r²SCAN+D3(BJ) gives monoclinic PtS4Se2Ti2 (#12) a calculated density of 5.269 g/cm³, a mean nearest-neighbour (NN) spacing of 2.402 Å, a lattice parameter a of 12.87 Å, a cell length b of 3.521 Å, a lattice constant c of 8.420 Å and a cell angle beta (conventional cell) of 107.6 °.
hybrid DFT (HSE06) predicts that triclinic ClI5In2KY (#1) has a calculated density of 3.733 g/cm³, a mean nearest-neighbour (NN) spacing of 3.035 Å, a lattice parameter a of 8.387 Å, a cell length b of 8.694 Å, a lattice constant c of 8.458 Å and an average distance from Cl to the nearest atom of 2.590 Å.
DFT (r2SCAN) gives tetragonal CoTi2 (#140) a calculated density of 5.816 g/cm³, a mean nearest-neighbour (NN) spacing of 2.515 Å, a lattice parameter a of 5.841 Å, a lattice constant c of 5.177 Å and an average Ti-site bond length (15 nearest neighbors) of 2.939 Å.
r²SCAN+D3(BJ) gives monoclinic Bi4S3SeTe2 (#6) a calculated density of 7.155 g/cm³, a mean nearest-neighbour (NN) spacing of 2.847 Å, a lattice parameter a of 7.230 Å, a cell length b of 4.173 Å, a lattice constant c of 10.03 Å and a cell angle beta (conventional cell) of 103.9 °.
hybrid DFT (HSE06) gives rhombohedral SSe4Zn5 (#160) a calculated density of 4.980 g/cm³, a mean nearest-neighbour (NN) spacing of 2.429 Å, a lattice parameter a of 3.992 Å, a lattice constant c of 48.91 Å and an average Zn-site bond length (4 nearest neighbors) of 2.445 Å.
DFT (PBEsol) predicts that tetragonal GaMnTi (#107) has a calculated density of 7.200 g/cm³, a mean nearest-neighbour (NN) spacing of 2.527 Å, a lattice parameter a of 3.083 Å, a lattice constant c of 8.373 Å and an average Ti-site bond length (14 nearest neighbors) of 2.762 Å.
DFT (PBEsol) gives orthorhombic As3Cs4Mg2PPb2 (#42) a calculated density of 5.204 g/cm³, a mean nearest-neighbour (NN) spacing of 3.119 Å, a lattice parameter a of 9.812 Å, a cell length b of 10.15 Å, a lattice constant c of 16.03 Å and an average Pb-site bond length (4 nearest neighbors) of 2.864 Å.
hybrid DFT (HSE06) predicts that monoclinic MgPbSSe (#12) has a calculated density of 4.909 g/cm³, a mean nearest-neighbour (NN) spacing of 2.584 Å, a lattice parameter a of 14.93 Å, a cell length b of 4.237 Å, a lattice constant c of 9.025 Å and a cell angle beta (conventional cell) of 125.7 °.